Calculated properties

- trigonal RhCu2 (#164): HSE DOS within ~0.4 eV of EF 0.471 states/eV per atom